{"compound": "NiPdPt intermetallic", "space_group": "Cmcm", "method": "r²SCAN", "colour CIELAB (L*)": 86, "colour CIELAB (a*)": 1, "colour CIELAB (b*)": 3, "colour CIELAB (C*)": 3}
{"compound": "NbNiRhIn intermetallic", "space_group": "F-43m", "method": "r²SCAN", "reflectance (450 nm) [%]": 54, "reflectance (550 nm) [%]": 48, "reflectance (633 nm) [%]": 53, "reflectance (650 nm) [%]": 54}